{"formula": "hydroxylated α-cristobalite SiO2(101) (single silanols, 4.9 OH/nm²)", "case": "band of the antisymmetric C-H stretch of CH3 bonded to N (mixed with the symmetric C-H stretch of CH3 bonded to C; 2 modes per cell) at the reacting site before the step O-Hf(NEtMe)(OH)2* + H2O → O-Hf(OH)3* + HNEtMe (earlier: Hf(NEtMe)4 binds at O-H and loses NEtMe as HNEtMe, then H2O replaces the grafted group's NEtMe with OH, releasing HNEtMe (twice)), 1.6 nm² cell", "xc": "rev-vdW-DF2", "remark": "such values missed their lab check in r2SCAN+rVV10", "intensity-weighted ⟨ν̃_harm⟩ [cm⁻¹]": 2951}
{"formula": "2H-MoS2", "sg": "P6_3/mmc", "case": "W on the Mo site paired with N on the S site (W_{Mo}–N_{S}), 2H polytype, at the measured lattice, charge -1, Cs symmetry, local vibrational mode: the 3rd highest of 4", "xc": "HSE06", "harmonic wavenumber ν̃ [cm⁻¹]": 551}
{"formula": "Ru(0001), with a quarter layer of O in hcp hollows (2×2)", "case": "band of the rock of CH3 bonded to N (mixed with the antisymmetric deformation of CH3 bonded to N; the highest in wavenumber of 3 such; 4 modes per cell) at the reacting site after the step Hf(NMe2)4 → Hf(NMe2)3* + NMe2*, 1.0 nm² cell", "xc": "PBEsol", "remark": "such values missed their lab check in r2SCAN+rVV10; the product may have lower forms", "intensity-weighted ⟨ν̃_harm⟩ [cm⁻¹]": 1209}
{"formula": "β-phase Si3N4 (0001) surface with areal densities of 6.0 NH2/nm² and 6.0 NH/nm²", "case": "band of the rock of CH3 bonded to Si (mixed with the antisymmetric Si-C stretch of CH3 bonded to Si; the 3rd highest in wavenumber of 3 such; one mode per cell) at the reacting site after the step N-H* + SiMe3Cl → N-SiMe2Cl* + CH4, 1.5 nm² cell", "xc": "PBEsol", "remark": "such values missed their lab check in r2SCAN+rVV10; the product may have lower forms", "band position (harmonic approximation) [cm⁻¹]": 668}
{"formula": "GaN(10-10), with one NH2 on each top Ga and one H on each top N", "case": "band of the symmetric C-H stretch of CH3 bonded to Si (3 modes per cell) at the reacting site after the step N-H* + SiMe3(NMe2) → N-SiMe3* + HNMe2, 1.0 nm² cell", "xc": "rev-vdW-DF2", "remark": "the product may have lower forms", "intensity-weighted ⟨ν̃_harm⟩ [cm⁻¹]": 2926}
{"formula": "saturated AlN(10-10) with one Al–OH bond per topmost Al and one N–H bond per topmost N", "case": "band of the antisymmetric Al-N stretch of NH bonded to three Al (9 modes per cell), 0.9 nm² cell", "xc": "r2SCAN+rVV10", "intensity-weighted ⟨ν̃_harm⟩ [cm⁻¹]": 655, "ν̃_harm with H replaced by ²H [cm⁻¹]": 609}
{"formula": "HfO2 (hafnium oxide)", "sg": "Pca2_1", "case": "Sr on the Hf site paired with C on the O site (Sr_{Hf}–C_{O}), charge -1, at a 3-fold site of O, C1 symmetry, local vibrational mode: the 2nd highest of 2, an asymmetric Hf-C-Hf stretch", "xc": "r²SCAN", "remark": "its lab check passed, but had no case like this; may lie within the host's longitudinal optical band", "harmonic wavenumber ν̃ [cm⁻¹]": 800}
{"formula": "2H-WS2", "sg": "P63/mmc", "case": "vacancy of W next to interstitial H, 2H polytype, at the measured lattice, charge 0, Cs symmetry, local vibrational mode: the highest of 3, mainly a stretch of S-H", "xc": "RPBE", "harmonic wavenumber ν̃ [cm⁻¹]": 2502}
{"formula": "4H-SiC(0001) slab with one OH adsorbed on every first-layer Si atom", "case": "band of the bend of OH bonded to Si (the higher in wavenumber of 2 such; one mode per cell) at the reacting site before the step O-H* + HfCl4 → O-HfCl3* + HCl, 1.0 nm² cell", "xc": "r2SCAN+rVV10", "remark": "an idealized termination", "band position (harmonic approximation) [cm⁻¹]": 1062, "ν̃_harm with H replaced by ²H [cm⁻¹]": 782}
{"formula": "adsorbate-free Ir(111)", "case": "band of the antisymmetric deformation of CH3 bonded to Pt (mixed with the antisymmetric deformation of CH3 bonded to C; antisymmetric deformation of CH3 bonded to Ir; 5 modes per cell) at the reacting site after the step Pt(MeCp)Me3 → Pt(MeCp)Me2* + Me*, 1.0 nm² cell", "xc": "r2SCAN+rVV10", "remark": "such values missed their lab check in r2SCAN+rVV10; other bonds also changed, which the equation doesn't show; the product may have lower forms", "intensity-weighted ⟨ν̃_harm⟩ [cm⁻¹]": 1445, "ν̃_harm with H replaced by ²H [cm⁻¹]": 1052}
{"formula": "hydroxylated bixbyite In2O3(111), with 3.4 bridging OH per nm²", "case": "band of the symmetric Mo-O stretch of O bonded to In and Mo (one mode per cell) at the reacting site after the step O-H* + MoO2Cl2 → O-MoO2Cl* + HCl, 1.8 nm² cell", "xc": "r2SCAN+rVV10", "remark": "such values missed their lab check in r2SCAN+rVV10; the product may have lower forms", "band position (harmonic approximation) [cm⁻¹]": 967, "ν̃_harm with H replaced by ²H [cm⁻¹]": 967}
{"formula": "hydrogen-covered silicon (110)", "case": "band of the Ge-H stretch of GeH bonded to three Si (2 modes per cell) at the reacting site before the step H* + H* → H2(g) (at two top atoms that face each other across a trough (Ge-H and Ge-H)), 1.3 nm² cell", "xc": "r2SCAN+rVV10", "intensity-weighted ⟨ν̃_harm⟩ [cm⁻¹]": 2060, "band position with Morse anharmonic correction [cm⁻¹]": 1980, "ν̃_harm with H replaced by ²H [cm⁻¹]": 1466}
{"formula": "a-InGaZnO4 terminated by OH at an areal density of 6.9 nm⁻²", "case": "band of the antisymmetric C-H stretch of CH2 bonded to C and N (2 modes per cell) at the reacting site before the step O-SiH2(NEt2)* + H2O → O-SiH2(OH)* + HNEt2 (earlier: SiH2(NEt2)2 binds at O-H and loses NEt2 as HNEt2), 1.2 nm² cell", "xc": "rev-vdW-DF2", "remark": "such values missed their lab check in r2SCAN+rVV10; one small patch, and a learned potential made the glass", "intensity-weighted ⟨ν̃_harm⟩ [cm⁻¹]": 2954}
{"formula": "corundum (Al2O3)", "case": "vacancy on the Al sublattice paired with C on the Al site (V_{Al}–C_{Al}), charge +2, C1 but nearly C3 symmetry, local vibrational mode: the 3rd highest of 3, mostly of atoms other than the defect's C", "xc": "HSE06 at r2SCAN's lattice", "remark": "its lab check passed, but had no case like this; the ground state's spin is unsure", "harmonic wavenumber ν̃ [cm⁻¹]": 1120}
{"formula": "HfZrO4 (hafnium zirconium oxide)", "sg": "Pc", "case": "Si on the Hf site paired with Si on the Hf site (Si_{Hf}–Si_{Hf}), polar orthorhombic phase, Hf and Zr in alternate (001) planes, charge 0, C1 symmetry, local vibrational mode: the 3rd highest of 3 found about its light atoms, mostly of atoms other than the defect's Si and Si", "xc": "PBEsol at r2SCAN's lattice", "remark": "its lab check passed, but had no case like this; may lie within the host's longitudinal optical band", "harmonic frequency calculated in the 96-atom host supercell with one k-point [cm⁻¹]": 785}
{"formula": "fluorinated wurtzite ZnO(10-10), with 11.9 F per nm²", "case": "band of the antisymmetric Zn-F stretch of F bonded to three Zn (mixed with the skeletal bend at Zn bonded to four F and O; skeletal bend at Zn bonded to two F and two O; 10 modes per cell), 1.3 nm² cell", "xc": "r2SCAN+rVV10", "remark": "such values missed their lab check in r2SCAN+rVV10; less sure, as it couples to atoms that were held", "intensity-weighted ⟨ν̃_harm⟩ [cm⁻¹]": 374}
{"formula": "cubic Y2O3", "sg": "Ia-3", "case": "vacancy on the O sublattice paired with Si on the Y site (V_{O}–Si_{Y}), charge +3, C1 symmetry, local vibrational mode: the highest of 4", "xc": "PBEsol at r2SCAN's lattice", "remark": "its lab check passed, but had no case like this", "harmonic wavenumber ν̃ [cm⁻¹]": 789}
{"formula": "bare Mo(110)", "case": "band of the C-H stretch of CH3 bonded to C (the lower in wavenumber of 2 such; one mode per cell) at the reacting site after the step ZnEt2 → ZnEt* + Et*, 1.1 nm² cell", "xc": "rev-vdW-DF2", "remark": "such values missed their lab check in r2SCAN+rVV10; the product may have lower forms", "band position (harmonic approximation) [cm⁻¹]": 2272}
{"formula": "bare GaAs(110) surface with no adsorbates", "case": "band of the rock of CH3 bonded to Si (mixed with the antisymmetric Si-C stretch of CH3 bonded to Si; the 2nd highest in wavenumber of 3 such; 2 modes per cell) at the reacting site after the step SiMe3(NMe2) → SiMe3* + NMe2*, 1.4 nm² cell", "xc": "PBEsol", "remark": "the product may have lower forms", "intensity-weighted ⟨ν̃_harm⟩ [cm⁻¹]": 731}
{"formula": "unpassivated Ge(100) reconstructed into asymmetric dimers with p(2×2) periodicity", "case": "band of the wag of CH2 bonded to C and N (mixed with the umbrella of CH3 bonded to C; 4 modes per cell) at the reacting site after the step Hf(NEtMe)4 → Hf(NEtMe)3* + NEtMe*, 1.3 nm² cell", "xc": "r2SCAN+rVV10", "remark": "the product may have lower forms", "intensity-weighted ⟨ν̃_harm⟩ [cm⁻¹]": 1372}